Computed values

Q: What does r2SCAN+rVV10//rev-vdW-DF2 give for dissociation of adsorbed cyclo[CH(O)CHCHCHCH] into cyclo[CCHCH(O)CHCH]* and H* on Ru(10$\bar{1}$1) (remark: not checked against measurements)?
A: The reaction energy for separately adsorbed reactants and products is -0.14 eV.

Q: What does HISS give for the hydrogen interstitial (H_i) in the vicinity of the interface between HfO$_2$/SiO$_2$ and Si$_{0.75}$Ge$_{0.25}$(001) coherently strained to silicon (0.7 Å into the amorphous SiO2 from interface 4, the lower (001) face of Si0.75Ge0.25 against SiO2, bonded to 1 O at charge +1, bonded to 1 Si at charge -1) (remark: one site in one model; the defect moves or rebonds away from this site; not converged with the cell's size; its depth differs with its charge; the same calculation in HSE06 missed its lab check)?
A: The defect effective U parameter centered on charge state 0 is -2.20 eV.